Simulation summary

formula	symmetry	system	functional	remark	result	observed
CaCN₂	R3̄m	ε_biax = +1% in the (0001) plane, all other strains zero	r²SCAN	-	mean electron effective mass 0.60 electron masses	-
GeSi7C8	R3m	-	GGA-PBE	-	hole mass (harmonic mean over directions) 0.617 m_e	-
ordered InP₀.₄As₀.₆	R3m	-	LDA	doubtful: it includes the strain energy of another functional's geometry	formation energy -0.19 eV per atom	-
hcp Co	P6₃/mmc	(0001) plane strained biaxially by +1.6%	GGA-PBEsol	-	net magnetic moment 1.61 μB per atom	unstrained Co (P63/mmc): saturation moment per atom 1.715 μB (extrapolated to 0 K)
Sr₆Y₂V₄O₁₅	C2	-	r²SCAN	-	net magnetic moment 0.00 μB per atom	-
RuV3O8	Cmmm	-0.5% uniaxial strain along [001]	GGA-PBE	doubtful	volume 10.1 Å³ per atom	-
CdHgZn2S4	Cm	-	PBE0@PBE	-	calculated smallest direct gap 2.542 eV	-
GeSi₅C₅Sn	R3	(0001) plane strained biaxially by -2%	PET-OMAD-S (machine-learned potential)	-	volume 12.2 Å³ per atom	-
Pt₂In₃	P3̄m1	-	PBEsol+SOC	-	density of states within about 0.2 eV of the Fermi level 0.263 states/eV per atom	-
Ga₂AlBAs₄	Pm	under 6 GPa pressure	GGA-PBE	-	volume 19.7 Å³ per atom	-
Ge4S5TeSe2	Cm	on the lattice of Sn4S5TeSe2	GGA-PBEsol	doubtful	density of states within about 0.4 eV of the Fermi level 0.317 states/eV per atom	-
LaAgTi2O6	P4/mmm	+1.2% biaxial strain in the (001) plane	GGA-PBE	-	strain normal to the (001) plane -1.006 %	-
ZnTiO₃	Pm3̄m	-	SCAN	doubtful	density of states within about 0.2 eV of the Fermi level 0.038 states/eV per atom	-
anatase (TiO₂)	-	under +1.5% shear between [100] and [001]	GW (G0W0 from PBE)	-	calculated smallest direct gap 3.952 eV	unstrained TiO2 (anatase, I41/amd): smallest direct gap 3.5 eV
Pb₄SSe₂Te	Pm	-	rev-vdW-DF2	-	calculated band gap 0.39 eV	-
MoSi₄C₅	P3m1	uniaxial strain ∥ [0001]: -1.5%	GFN1-xTB (tight binding)	-	volume 11.7 Å³ per atom	-
ScMnSe3	C2/m	-	rev-vdW-DF2	-	net magnetic moment 0.00 μB per atom	-
YInN₂	R3̄m	-	PET-MAD-S 1.6 (machine-learned potential)	-	volume 13.5 Å³ per atom	-
MnFeNi₆	P4/mmm	-	PW91	-	calculated band gap 0.00 eV	-
Hf₃N₂O₃	Cmcm	uniaxial strain ∥ [100]: -1.5%	GGA-PBEsol	-	hole mass (harmonic mean over directions) 0.848 m_e; energy relative to the unstrained cell 2.303 meV/atom; uniaxial stress, positive in tension -3.528 GPa	-
Li₂NbVO₆	R3	-	PW91	-	hole mass (harmonic mean over directions) 1.944 m_e	-
Ga₃AlP₃As	Cm	(010) plane strained biaxially by -1.5%	GGA-PBEsol	-	longest distance from Al to its first shell of neighbours 2.423 Å; strain normal to the (010) plane 0.920 %	-
In₄AlN₃As₂	R3m	-	PET-MAD-S 1.6 (machine-learned potential)	-	volume 18.7 Å³ per atom	-
Sb₄Ga₃AlN₈	P3m1	-	GGA-PBEsol	-	calculated band gap 0.00 eV	-
FeWN₂	P6̄m2	-	LDA	-	density of states within about 0.4 eV of the Fermi level 0.568 states/eV per atom; largest spin moment on one atom 2.120 μB	-
α-BeO	-	(0001) plane strained biaxially by +1%	LDA	-	energy relative to the unstrained cell 2.278 meV/atom; mean in-plane stress, positive in tension 5.404 GPa	-
Cu₂InScO₄	P3̄1m	-	GGA-PBE	-	hole mass (harmonic mean over directions) 2.543 m_e	-
Y₄Pd₄AlBi	P4/m	-	revTPSS	doubtful: it includes the strain energy of another functional's geometry	formation energy -0.83 eV per atom	-
ZrTaSe₄	P3̄m1	-	PBE+D3(BJ)	-	resistivity times mean free path, ρλ (along c) 423.6 10⁻¹⁶ Ω m²	-
InGa3Al2As6	P3m1	-1% biaxial strain in the (11-20) plane	r2SCAN+rVV10	-	hole mass (harmonic mean over directions) 0.229 m_e	-
LiNi2Tl	P63/mmc	-	GGA-PBEsol	-	calculated band gap 0.00 eV	-
GaSb	-	-	RPBE+D4	-	volume 28.0 Å³ per atom	-